First-principles data

r2SCAN+U gives Gd₂Ni₂O₅ in P1̄, triclinic a volume per atom of 12.6 Å^3/atom.

r2SCAN gives Ti4CrC5 in I4/m a volume per atom of 9.8 Å^3/atom.